DFT (r2SCAN) predicts that Ba2Zn3Al4Sn (P-4m2) has an electrons per atom (filled shells, Ba 5p) of 5.9, a band centre from the Fermi level (filled shells, Ba 5p) of -13.39 eV, an electrons per atom (filled shells, Zn 3d) of 10, a band centre from the Fermi level (filled shells, Zn 3d) of -7.33 eV, an electrons per atom (filled shells, Al 3p) of 2.8 and a band centre from the Fermi level (filled shells, Al 3p) of -2.46 eV.

DFT (r2SCAN) predicts that Rh3Pt7 (C2/m) has an electrons per atom (filled shells, Rh 4d) of 8.2, a band centre from the Fermi level (filled shells, Rh 4d) of -2.71 eV, an electrons per atom (filled shells, Pt 5d) of 8.9 and a band centre from the Fermi level (filled shells, Pt 5d) of -3.61 eV.

r2SCAN+rVV10 predicts that K2CaThS4 (P2/m) has an electrons per atom (filled shells, K 3p) of 6.0, a band centre from the valence band top (filled shells, K 3p) of -12.57 eV, an electrons per atom (filled shells, Th 6d) of 2.3, an electrons per atom (filled shells, Th 5f) of 0.6, a band centre from the valence band top (filled shells, Th 5f) of -0.85 eV and an electrons per atom (filled shells, S 3p) of 5.0.

DFT (r2SCAN) gives Pt4Ag7 (Cm, monoclinic) an electrons per atom (filled shells, Pt 5d) of 9.2, a band centre from the Fermi level (filled shells, Pt 5d) of -2.54 eV, an electrons per atom (filled shells, Ag 4d) of 9.8 and a band centre from the Fermi level (filled shells, Ag 4d) of -4.53 eV.

DFT (r2SCAN) predicts that Ca8Pd2Pt (Cm, monoclinic) has an electrons per atom (filled shells, Pd 4d) of 9.7, a band centre from the Fermi level (filled shells, Pd 4d) of -2.98 eV, an electrons per atom (filled shells, Pt 5d) of 9.5 and a band centre from the Fermi level (filled shells, Pt 5d) of -3.15 eV.

r2SCAN+rVV10 predicts that Cs5Am2S4AtCl8 (Immm, orthorhombic) has an electrons per atom (filled shells, Cs 5p) of 6.0, a band centre from the valence band top (filled shells, Cs 5p) of -7.01 eV, an electrons per atom (filled shells, Am 6d) of 2.0, an electrons per atom (filled shells, Am 5f) of 6.3, a band centre from the valence band top (filled shells, Am 5f) of -0.77 eV and an electrons per atom (filled shells, S 3p) of 4.2.

DFT (r2SCAN) gives praseodymium niobate (PrNbO4) (C2/c, monoclinic) an electrons per atom (filled shells, Pr 5d) of 1.1, a band centre from the valence band top (filled shells, Pr 5d) of -2.66 eV, an electrons per atom (filled shells, Nb 4d) of 2.6, a band centre from the valence band top (filled shells, Nb 4d) of -3.18 eV, an electrons per atom (filled shells, O 2p) of 4.8 and a band centre from the valence band top (filled shells, O 2p) of -1.92 eV.

DFT (r2SCAN) predicts that CeSeS (Immm, orthorhombic) has an electrons per atom (filled shells, Ce 5d) of 1.9, an electrons per atom (filled shells, Ce 4f) of 1.1, a band centre from the Fermi level (filled shells, Ce 4f) of -0.58 eV, an electrons per atom (filled shells, Se 4p) of 4.3, a band centre from the Fermi level (filled shells, Se 4p) of -2.84 eV and an electrons per atom (filled shells, S 3p) of 4.5.

r2SCAN+rVV10 gives NiHfTe (Cmcm) an electrons per atom (filled shells, Te 5p) of 4.3 and a band centre from the Fermi level (filled shells, Te 5p) of -3.43 eV.

DFT (r2SCAN) predicts that BaAgAu2Zn2 (P-3m1) has an electrons per atom (filled shells, Ba 5p) of 6.0, a band centre from the Fermi level (filled shells, Ba 5p) of -13.85 eV, an electrons per atom (filled shells, Ag 4d) of 9.9, a band centre from the Fermi level (filled shells, Ag 4d) of -4.88 eV, an electrons per atom (filled shells, Au 5d) of 9.8 and a band centre from the Fermi level (filled shells, Au 5d) of -4.79 eV.

DFT (r2SCAN) gives MgP3O9 (Cc) an electrons per atom (filled shells, P 3p) of 1.1, a band centre from the valence band top (filled shells, P 3p) of -5.62 eV, an electrons per atom (filled shells, O 2p) of 5.0 and a band centre from the valence band top (filled shells, O 2p) of -2.82 eV.

DFT (r2SCAN) gives SrLaPd4Si4 (P4/mmm) an electrons per atom (filled shells, Si 3p) of 3.0 and a band centre from the Fermi level (filled shells, Si 3p) of -3.24 eV.

r2SCAN+rVV10 predicts that Ag3TaSe4 (P-43m, cubic) has an electrons per atom (filled shells, Ag 4d) of 9.7, a band centre from the valence band top (filled shells, Ag 4d) of -3.91 eV, an electrons per atom (filled shells, Ta 5d) of 3.9, a band centre from the valence band top (filled shells, Ta 5d) of -3.08 eV, an electrons per atom (filled shells, Se 4p) of 4.6 and a band centre from the valence band top (filled shells, Se 4p) of -2.93 eV.

DFT (r2SCAN) gives La2Pt4ZnSi3 (P-4m2) an electrons per atom (filled shells, La 5d) of 2.2, a band centre from the Fermi level (filled shells, La 5d) of -2.96 eV, an electrons per atom (filled shells, La 4f) of 0.2, a band centre from the Fermi level (filled shells, La 4f) of -2.34 eV, an electrons per atom (filled shells, Pt 5d) of 9.0 and a band centre from the Fermi level (filled shells, Pt 5d) of -4.02 eV.

DFT (r2SCAN) gives ZrNiAu (I4mm, tetragonal) an electrons per atom (filled shells, Zr 4d) of 3.2, a band centre from the Fermi level (filled shells, Zr 4d) of -2.76 eV, an electrons per atom (filled shells, Ni 3d) of 8.9, a band centre from the Fermi level (filled shells, Ni 3d) of -1.71 eV, an electrons per atom (filled shells, Au 5d) of 9.5 and a band centre from the Fermi level (filled shells, Au 5d) of -5.45 eV.

r2SCAN+rVV10 gives RbLiSnSe2 (C2/m) an electrons per atom (filled shells, Rb 4p) of 6.0, a band centre from the valence band top (filled shells, Rb 4p) of -11.15 eV, an electrons per atom (filled shells, Sn 5s) of 1.7, a band centre from the valence band top (filled shells, Sn 5s) of -5.82 eV, an electrons per atom (filled shells, Sn 5p) of 2.1 and an electrons per atom (filled shells, Se 4p) of 4.9.